According to vdW-DF2, Ba₄CdTe₅ [No. 139] has a ΔE_f of -1.54 eV atom⁻¹. At the MACE-MPA-0 (machine-learned potential) level, Ta4NbVC3 [P3m1] shows a stiffness matrix element C44 of 77.59 GPa, a Voigt-Reuss-Hill Poisson ratio ν_VRH of 0.321, a longitudinal wave speed c_L in a polycrystal of 5.692 km s⁻¹, a polycrystalline shear wave velocity of 2.921 km s⁻¹ and a Debye temperature from elastic wave velocities of 409.6 K. According to PET-OMAD-S (machine-learned potential), Ba2SrS3 [Immm] has a cell volume per atom of 30.1 A^3/atom. At the DFT-r2SCAN level, Mg₂CoZn₂In [No. 12] shows a cell volume per atom of 16.6 A^3/atom. According to SevenNet-l3i5 (machine-learned potential), CuSc₃As₂Te₂ [No. 115] has a G_H of 6.43 GPa, a Hill-averaged Young's modulus of 18.38 GPa, a stiffness matrix element C11 of 56.88 GPa, a stiffness matrix element C12 of 33.28 GPa, a stiffness matrix element C13 of 40.27 GPa and a stiffness matrix element C33 of 49.01 GPa. At the DFT-PBEsol level, Mn₂OsSi [No. 47] (+2.4% biaxial strain in (100), no Poisson relaxation) (remark: doubtful; without LO-TO splitting) shows a top zone-centre optical mode of 329 1/cm. According to DFT-PBEsol, fergusonite lutetium tantalate [No. 15] (-2.4% (001) biaxial strain) (remark: without LO-TO splitting) has a top zone-centre optical mode of 830 1/cm. According to DFT-PBEsol, Cu₂In [No. 63] (+0.5% (001) biaxial strain) has a lowest ω_opt(Γ) (< 0 if imaginary) of 80.11 1/cm.